Calculated properties

intermetallic V₃Rh₂Pt(110) surface in P4/mmm, 3.8 Å thick film
functional: HSE06
computed bandgap: 0.00 eV